First-principles data

Ca2LuSbO6 (R-3), (11-20) surface, 5.7 Å film / PBEsol / γ_surf 1.2 J/m^2
F4 K2 Ni1 (I4/mmm, no. 139), (001) surface plane, film thickness 13.0 Å / HSE06 (remark: not the ground state) / γ_surf 0.2 J/m^2
P6 Sc5 Zr1 (C2/m, no. 12) / HSE06 (remark: doubtful) / N(E) within ~0.4 eV of E_F 0.163 states/eV per atom
CaPtGe (Imm2), (100) surface, 8.6 Å film / r2SCAN / vacuum work function 3.6 eV
S8 Se2 Ta2 W3 (Cm, no. 8), 2D form, 2-layer-thick film / BEEF-vdW / N(E) within ~0.2 eV of E_F 0.259 states/eV per atom
Ni1 Si8 Ti4 Zr3 (Pm, no. 6) / BLYP (remark: doubtful: the average over energy may be far from the value at the Fermi level itself, and can even change the other way) / N(E) within ~0.4 eV of E_F 0.505 states/eV per atom
Pb1 Se2 Sn1 (P-1, no. 2), neutral lead vacancy (VPb) (site 1 of 2), 24-site supercell, all Δμ = 0 relative to the elemental phases / PET-OMAD-S (machine-learned potential) / E_form 1.1 eV
AgCuF3 (Pnma), (001) surface, 5.5 Å film / AM05 (remark: doubtful) / largest local magnetic moment (spin contribution) 0.000 μB
Nb1 Ta2 W4 (Cm, no. 8), neutral antisite tungsten on the tantalum sublattice (WTa) (14-fold site), 28 atoms per supercell / PBEsol / N(E) within ~0.4 eV of E_F 0.599 states/eV per atom
Hg3 S7 Zn4 (I-4m2, no. 119), neutral mercury vacancy (VHg) (site 1 of 2), 28 atoms per supercell / LDA / calculated widest gap in the density of states around E_F 0.890 eV / calculated gap between the highest occupied and lowest unoccupied levels 0.000 eV
As6 Ba3 Ir3 Ni1 Ru2 (F222, no. 22) / r2SCAN / cell parameter a 5.819 Å / lattice parameter b 12.76 Å / cell length c 17.25 Å / crystallographic density D_x 8.810 g/cm3 / mean NN distance 2.621 Å / mean interatomic distance between arsenic and its 4 nearest neighbouring atoms 2.427 Å
Au1 S4 V2 (Imm2, no. 44) / PBEsol / average volume per atom 18 Å3/atom